Cd2SSe [Pmm2], Hg-for-Cd substitution (Hg(Cd)) (site 5 of 6), 1-in-16 replacement; r²SCAN; unit-cell parameter a: 4.251 Å; unit-cell edge length b: 8.505 Å; unit cell dimension c: 12.00 Å; average nearest-neighbor distance at the 4-coordinate dopant site: 2.638 Å; volume change per atom: 0.175 %